CuRhSe₄ [P2/m, No. 10] by PBEsol => V/N 19.4 A^3/atom
InZnPd₂ [Fm3̄m, No. 225] by PBEsol => V/N 15.5 A^3/atom
Y₅P₄S [I4/m, No. 87] by PBEsol => V/N 21.7 A^3/atom
Zn₃Cd₂TeSSe₃ [Pm, No. 6] by Stillinger-Weber (force field) => V/N 25.2 A^3/atom